We ran r2SCAN on a neutral O interstitial in NbWS4 (space group P-6m2) (24-atom cell) and found that its N(E) within ~0.4 eV of EF is 0.274 states/eV per atom.
We ran optB88-vdW on In2SnPb (space group #122) and found that its N(E) within ~0.4 eV of EF is 0.547 states/eV per atom.
When AlIn (space group #123) is calculated with LDA, the N(E) within ~0.4 eV of EF is 0.428 states/eV per atom, the direction-averaged Drude plasma frequency is 11.83 eV, the ħω_p,ab is 11.35 eV, the ωp ∥ c is 12.73 eV, the orientationally averaged ρλ figure of merit is 5.762 10⁻¹⁶ Ω m² and the bulk resistivity × MFP, basal plane is 6.211 10⁻¹⁶ Ω m².
When B incorporated on the C sublattice (B_C) (site 1 of 3) in SnSi4C3Ge2 (space group #8) (16.7% B substitution) is calculated with GFN1-xTB (tight binding), the N(E) within ~0.4 eV of EF is 0.219 states/eV per atom.
When Sb incorporated on the W sublattice (Sb_W) in delta-WN (space group #187) (5.56% Sb substitution) is calculated with PBE, the N(E) within ~0.4 eV of EF is 0.424 states/eV per atom.
When a neutral vacant B site (Vac_B) (site 1 of 2) in Ti2TaNbB8 (space group #47) (24-atom simulation cell) is calculated with PBEsol, the N(E) within ~0.4 eV of EF is 0.175 states/eV per atom.
When Mn incorporated on the W sublattice (Mn_W) in WRe (space group #65) (6.25% Mn substitution) is calculated with LDA, the N(E) within ~0.4 eV of EF is 0.827 states/eV per atom, the DOS spin polarization near EF is 2.96 %, the M_tot per cell is 2.483 μ_B and the largest single-site spin moment (m_max) is 2.475 μ_B.
When RhCoPtAl3 (space group #71) is calculated with WC, the N(E) within ~0.4 eV of EF is 0.368 states/eV per atom.
We ran PBE+D3(BJ) on Hf3TaSe7Te (space group #156) and found that its N(E) within ~0.4 eV of EF is 0.291 states/eV per atom.
We ran PBE on a neutral C interstitial (C_i) in ZrTa2C3 (space group #59) (24-atom simulation cell) and found that its N(E) within ~0.4 eV of EF is 0.259 states/eV per atom.
When CuCdHfSnO6 (space group #146) is calculated with PBEsol, the N(E) within ~0.4 eV of EF is 0.265 states/eV per atom, the DOS spin polarization near EF is -83.42 % and the largest single-site spin moment (m_max) is 0.621 μ_B.
We ran optB88-vdW on a neutral Mo-on-Re antisite (Mo_Re) in MoReS3Se (space group #156) (24-atom simulation cell) (remark: doubtful: the cells may differ in a second way, such as a distortion that only some of them made, so their differences needn't come from the stated change) and found that its N(E) within ~0.4 eV of EF is 0.220 states/eV per atom.
When Zn incorporated on the Si sublattice (Zn_Si) in Ti2SiGe (space group #47) (1-in-8 replacement) is calculated with PBEsol, the N(E) within ~0.4 eV of EF is 0.632 states/eV per atom.
When Cu is calculated with r2SCAN, the N(E) within ~0.4 eV of EF is 0.271 states/eV per atom.
We ran r2SCAN on MgZnSe2 (space group #123) (remark: doubtful) and found that its N(E) within ~0.4 eV of EF is 0.074 states/eV per atom.
We ran RPBE on a two-dimensional crystal of Hf2ZrNb2S10 and found that its N(E) within ~0.4 eV of EF is 0.303 states/eV per atom.
When Ge incorporated on the Bi sublattice (Ge_Bi) (site 2 of 2) in Ga4Bi3Sb (space group #107) (1-in-12 replacement) is calculated with PBE (remark: doubtful), the N(E) within ~0.4 eV of EF is 0.344 states/eV per atom.
When TaW3CN3 (space group #156) is calculated with r2SCAN, the N(E) within ~0.4 eV of EF is 0.263 states/eV per atom.
We ran r2SCAN on a neutral vacant In site (Vac_In) in InAlCTe (space group #160) (28-atom simulation cell) and found that its N(E) within ~0.4 eV of EF is 0.210 states/eV per atom.
When ZrN (space group #194) is calculated with PBE, the N(E) within ~0.4 eV of EF is 0.253 states/eV per atom.
We ran PBEsol on Au (space group #229) and found that its N(E) within ~0.4 eV of EF is 0.277 states/eV per atom.
We ran r2SCAN on a neutral O vacancy (site 2 of 4) in Ba3TaTi2O9 (space group P4/mmm) (30-atom cell) and found that its N(E) within ~0.4 eV of EF is 0.320 states/eV per atom.
When a two-dimensional crystal of TaMo3Se8 is calculated with optB86b-vdW, the N(E) within ~0.4 eV of EF is 0.358 states/eV per atom.
When a neutral interstitial H atom (H_i) in K2WCl6 (space group #225) (36-atom simulation cell) is calculated with PBEsol, the N(E) within ~0.4 eV of EF is 0.762 states/eV per atom.
We ran r²SCAN+rVV10 on Fe substituting for Pt in VPtS4 (space group P-3m1) (1 in 4) and found that its N(E) within ~0.4 eV of EF is 0.468 states/eV per atom, its DOS spin polarization near EF is 44.21 %, its M_tot per cell is 5.986 μ_B and its largest single-site spin moment (m_max) is 1.934 μ_B.
When W substituting for Mo in MoGeSi (space group Cmcm) (8.33% W) is calculated with PBEsol, the N(E) within ~0.4 eV of EF is 0.195 states/eV per atom.
When Hf incorporated on the Zr sublattice (Hf_Zr) in MgCu2-type ZrV2 (12.5% Hf substitution) is calculated with r²SCAN+SOC, the N(E) within ~0.4 eV of EF is 1.789 states/eV per atom.
We ran r²SCAN+D3(BJ)-ATM on a neutral Mg vacancy in B2 MgSc (space group Pm-3m) (32-atom cell) and found that its N(E) within ~0.4 eV of EF is 1.068 states/eV per atom.
When Ti4ZnSiC2 (space group #187) is calculated with PBE, the N(E) within ~0.4 eV of EF is 0.514 states/eV per atom.
When CaMgNi4 (space group F-43m) is calculated with PBEsol, the N(E) within ~0.4 eV of EF is 0.904 states/eV per atom.
We ran LDA on P incorporated on the S sublattice (P_S) (next to 3 W) in TaWS2Se2 (space group #156) (1-in-8 replacement) and found that its N(E) within ~0.4 eV of EF is 0.450 states/eV per atom.
We ran rSCAN on SnPbGe2Si2 (space group Cm) and found that its N(E) within ~0.4 eV of EF is 0.051 states/eV per atom.